First-principles data

rev-vdW-DF2 run on clean Si(111)-2×2 with adatoms, band of the Si-H stretch of SiH bonded to three Si (one mode per cell) at the reacting site after the step GeH4(g) → GeH3* + H* (at an adatom and the nearest rest atom (bare Si and bare Si)), 1.5 nm² surface cell (remark: the product may have lower forms) finished: ν̃_harm = 2072 cm-1